Formula	Case	Theory	Remark	¹⁷O C_Q [MHz]	η (EFG)
amorphous InGaZnO4 of low density (5.53 g/cm³)	O atom (bonded to 2 In and 1 Zn; 3.37 Å from the defect) at an O vacancy holding one H (charge -1; as H on metal; the missing O was bonded to 1 In, 1 Ga and 2 Zn; nearest metals Zn at 1.9 Å, Ga at 1.9 Å, In at 2.3 Å, Zn at 2.4 Å and Ga at 3.5 Å)	DFT (r2SCAN)	such values missed their lab check; a learned potential made the glass; it may ionize in a larger cell; metals trap two of the electrons, and in HSE06 such forms are almost never as stable as charge +1	5.07	0.40